Computed values

gas-phase ion-pair formation e⁻ + TaCl3(NMe2) → TaCl3⁻ + NMe2⁺ (rearranged) + e⁻
functional: ωB97M-V//ωB97X-D3(BJ)
remark: not checked against measurements; a ground state's spin is unsure
Eth (thermochemical, 0 K): 8.18 eV

gas-phase ion-pair formation e⁻ + NbCl5(SMe2) → NbCl5⁻ + Me2S⁺ + e⁻
functional: B2GP-PLYP-D3(BJ)//ωB97X-D3(BJ)
remark: not checked against measurements
Eth (thermochemical, 0 K): 6.44 eV

the gas-phase dissociative electron attachment e⁻ + Cu(nacnac)(CNMe) → Cu(nacnac) + CNMe⁻ (as loosely held pieces), CNMe: methyl isocyanide, nacnac: N,N'-dimethyl-2,4-pentanediiminato
functional: PBE0-D3(BJ)//ωB97X-D3(BJ)
remark: not checked against measurements
Eth (thermochemical, 0 K): 1.86 eV

ion-pair production in the gas phase (e + Mo(CO)₃(NH₃) → CO⁺ + Mo(CO)₂(NH₃)⁻ + e)
functional: CCSD(T)//ωB97X-D3(BJ)
remark: not checked against measurements
Eth (thermochemical, 0 K): 15.70 eV

gas-phase dissociative electron attachment e⁻ + S(OiPr)2 → S(OiPr)⁻ + OiPr
functional: CCSD(T)//ωB97X-D3(BJ)
remark: not checked against measurements
Eth (thermochemical, 0 K): 1.17 eV

gas-phase dissociative ionization e⁻ + InCl2(hfac) → InCl(hfac)⁺ + Cl + 2 e⁻, hfac: hexafluoroacetylacetonato
functional: r²SCAN-D4//ωB97X-D3(BJ)
remark: not checked against measurements
Eth (thermochemical, 0 K): 11.59 eV

gas-phase dissociative electron attachment e⁻ + MgCpPh → MgPh + Cp⁻
functional: ωB97M-V//ωB97X-D3(BJ)
remark: not checked against measurements
Eth (thermochemical, 0 K): 1.87 eV

gas-phase dissociative ionization e⁻ + AlCl2(NHtBu) → AlCl2⁺ + NHtBu + 2 e⁻
functional: CCSD(T)//ωB97X-D3(BJ)
remark: not checked against measurements
Eth (thermochemical, 0 K): 12.18 eV

gas-phase dissociative ionization e⁻ + VCl3(OtBu) → VCl2(OtBu)⁺ + Cl + 2 e⁻
functional: B2GP-PLYP-D3(BJ)//ωB97X-D3(BJ)
remark: not checked against measurements
Eth (thermochemical, 0 K): 11.19 eV

the gas-phase ion-pair formation e⁻ + YCp2(SH) → YCp2⁺ + SH⁻ + e⁻
functional: ωB97M-V//ωB97X-D3(BJ)
remark: not checked against measurements
Eth (thermochemical, 0 K): 6.74 eV

gas-phase dissociative electron attachment e⁻ + Co(CO)2(NO)(py) → Co(CO)2(py)⁻ + NO, py: pyridine
functional: B2GP-PLYP-D3(BJ)//ωB97X-D3(BJ)
remark: not checked against measurements; a ground state's spin is unsure
Eth (thermochemical, 0 K): 1.90 eV

gas-phase ion-pair formation e⁻ + Pt(C2Me2)(CO)2 → Pt(C2Me2)(CO)⁻ + CO⁺ + e⁻, C2Me2: 2-butyne
functional: ωB97M-V//ωB97X-D3(BJ)
remark: not checked against measurements
Eth (thermochemical, 0 K): 14.85 eV

gas-phase dissociative electron attachment e⁻ + Co(vtms)(CO)(NO) → Co(vtms)(CO)⁻ + NO, vtms: vinyltrimethylsilane
functional: r²SCAN-D4//ωB97X-D3(BJ)
remark: not checked against measurements; a ground state's spin is unsure
Eth (thermochemical, 0 K): 1.55 eV

the gas-phase dissociative electron attachment e⁻ + Nb(O)H(OiPr)2 → NbH(OiPr)2 + O⁻
functional: PBE0-D3(BJ)//ωB97X-D3(BJ)
remark: not checked against measurements
Eth (thermochemical, 0 K): 6.06 eV

gas-phase dissociative ionization e⁻ + NbF5(OMe2) → NbF5⁺ + Me2O + 2 e⁻
functional: PBE0-D3(BJ)//ωB97X-D3(BJ)
remark: not checked against measurements
Eth (thermochemical, 0 K): 14.03 eV

the gas-phase dissociative electron attachment e⁻ + MoCp(NH2)2 → Mo(NH2)2⁻ + Cp
functional: CCSD(T)//ωB97X-D3(BJ)
remark: not checked against measurements; a ground state's spin is unsure
Eth (thermochemical, 0 K): 2.93 eV

gas-phase dissociative electron attachment e⁻ + GaCl2(NEtMe) → GaCl2⁻ + NEtMe
functional: CCSD(T)//ωB97X-D3(BJ)
remark: not checked against measurements
Eth (thermochemical, 0 K): 0.23 eV

gas-phase dissociative electron attachment e⁻ + Ru(CO)2(tBu-dad) → Ru(CO)2⁻ + tBu-dad, tBu-dad: 1,4-di-tert-butyl-1,4-diazabutadiene
functional: ωB97M-V//ωB97X-D3(BJ)
remark: not checked against measurements; a ground state's spin is unsure
Eth (thermochemical, 0 K): 1.58 eV

gas-phase dissociative electron attachment e⁻ + WO2(NEt2)2 → WO2(NEt2) + NEt2⁻
functional: B2GP-PLYP-D3(BJ)//ωB97X-D3(BJ)
remark: not checked against measurements
Eth (thermochemical, 0 K): 3.41 eV

gas-phase ion-pair formation e⁻ + ScCl3(NMe3) → ScCl2(NMe3)⁺ + Cl⁻ + e⁻
functional: r²SCAN-D4//ωB97X-D3(BJ)
remark: not checked against measurements
Eth (thermochemical, 0 K): 7.67 eV

gas-phase dissociative electron attachment e⁻ + AsH(NEt2)2 → As(NEt2)2 + H⁻
functional: PBE0-D3(BJ)//ωB97X-D3(BJ)
remark: not checked against measurements
Eth (thermochemical, 0 K): 2.13 eV

gas-phase dissociative ionization e⁻ + GeCl2(SMe2) → GeCl(SMe2) + Cl⁺ + 2 e⁻
functional: CCSD(T)//ωB97X-D3(BJ)
remark: not checked against measurements
Eth (thermochemical, 0 K): 16.90 eV

gas-phase dissociative ionization e⁻ + CrO2(NMe2)2 → CrO2(NMe2) + NMe2⁺ (rearranged) + 2 e⁻
functional: B2GP-PLYP-D3(BJ)//ωB97X-D3(BJ)
remark: not checked against measurements; the double hybrid and the other functionals disagree; spin-contaminated
Eth (thermochemical, 0 K): 10.15 eV

gas-phase ion-pair formation e⁻ + Y(NHMe)3 → Y(NHMe)2⁺ + NHMe⁻ + e⁻
functional: ωB97M-V//ωB97X-D3(BJ)
remark: not checked against measurements
Eth (thermochemical, 0 K): 8.66 eV

gas-phase ion-pair formation e⁻ + AlMe2(NC4H8) → AlMe(NC4H8)⁺ + CH3⁻ + e⁻, ligand: pyrrolidino
functional: PBE0-D3(BJ)//ωB97X-D3(BJ)
remark: not checked against measurements
Eth (thermochemical, 0 K): 9.69 eV

gas-phase dissociative ionization e⁻ + Sb(OEt)3 → Sb(OEt)2⁺ + OEt + 2 e⁻
functional: CCSD(T)//ωB97X-D3(BJ)
remark: not checked against measurements; a structure keeps a stray imaginary mode
Eth (thermochemical, 0 K): 10.17 eV

gas-phase ion-pair formation e⁻ + PMe2(NEt2) → PMe2⁻ + NEt2⁺ (rearranged) + e⁻
functional: CCSD(T)//ωB97X-D3(BJ)
remark: not checked against measurements
Eth (thermochemical, 0 K): 7.46 eV

gas-phase ion-pair formation e⁻ + Ir(allyl)(CO)2 → Ir(allyl)(CO)⁻ + CO⁺ + e⁻
functional: CCSD(T)//ωB97X-D3(BJ)
remark: not checked against measurements
Eth (thermochemical, 0 K): 15.17 eV

gas-phase dissociative electron attachment e⁻ + Y(NH2)(NMe2)2 → Y(NMe2)2⁻ + NH2
functional: PBE0-D3(BJ)//ωB97X-D3(BJ)
remark: not checked against measurements
Eth (thermochemical, 0 K): 3.37 eV

gas-phase dissociative ionization e⁻ + CrCp(NH2) → Cr(NH2) + Cp⁺ + 2 e⁻
functional: ωB97M-V//ωB97X-D3(BJ)
remark: not checked against measurements; unsure, as CCSD(T) disagrees
Eth (thermochemical, 0 K): 11.83 eV

the gas-phase dissociative electron attachment e⁻ + Mn(OH)(Me-amd) → Mn(Me-amd)⁻ + OH, Me-amd: N,N'-dimethylacetamidinato
functional: PBE0-D3(BJ)//ωB97X-D3(BJ)
remark: not checked against measurements
Eth (thermochemical, 0 K): 4.08 eV

the gas-phase dissociative electron attachment e⁻ + AsH2(NiPr2) → AsH2⁻ + NiPr2
functional: CCSD(T)//ωB97X-D3(BJ)
remark: not checked against measurements
Eth (thermochemical, 0 K): 0.96 eV